DFT results

Crystal & Symmetry & System & Functional & Remark & Lowest optical phonon frequency at Γ (imaginary shown as negative) [cm⁻¹] \\
\hline
orthorhombic Au₂GeSe₃ & Imm2, #44 & - & PBEsol & - & -29.35 \\
orthorhombic InAl₂NAs₂ & Immm, #71 & - & HSE06 & - & 67.84 \\
layered perovskite Rb₂MgF₄ & - & +3% strain along [100], no Poisson relaxation & MACE-MPA-0 (machine-learned potential) & - & 72.13 \\
hexagonal NaVCl₃ & P6₃/mmc, #194 & - & HSE06 & not the ground state & -88.92 \\